Calculations on a-Al-Si-B-Sr-O (cation ratio Al:Si:B:Sr = 57:20:16:7) with r2SCAN+rVV10 (remark: a learned potential made the glass) yield a high-frequency dielectric constant of 2.58 and an ε(0) of 7.17.
Calculations on amorphous germanium-silicon-selenium (40 at.% Ge, 27 at.% Si and 33 at.% Se) with r2SCAN+rVV10 (remark: a learned potential made the glass; this method failed its lab check; its conductivities tend to be low) yield a kAF (T = 100 K) of 0.211 W/(m K), a kAF (T = 150 K) of 0.233 W/(m K), a kAF (T = 200 K) of 0.243 W/(m K), a kAF (T = 250 K) of 0.249 W/(m K), a kAF (T = 400 K) of 0.255 W/(m K) and a kAF (T = 500 K) of 0.256 W/(m K).